DFT results

TiBiAlRuO6 in R3 by optB88-vdW (remark: doubtful: it includes the strain energy of another functional's geometry) -> energy relative to the composition-weighted average of TiBiRu2O6 and TiBiAl2O6 in their R3 forms -46.82 meV per atom